Calculated properties

[r²SCAN] monoclinic Ti6CN5 (P2/m, no. 10), -3% [010] uniaxial strain: average DOS within approximately ±0.4 eV of the Fermi level = 0.374 states/eV per atom, E_strain = 13.38 meV per atom, σ (uniaxial, tension positive) = -14.90 GPa
[MS2] WMo2S4TeSe, two-dimensional (2D) nanosheet: calculated E_gap = 1.68 eV
[PBEsol] monoclinic CoPd2NiGe4 (Pm, no. 6): average DOS within approximately ±0.2 eV of the Fermi level = 0.326 states/eV per atom
[LDA] cubic Ag2VNbO6 (Fm-3m, no. 225): orientationally averaged effective hole mass (harmonic average) = 1.570 m₀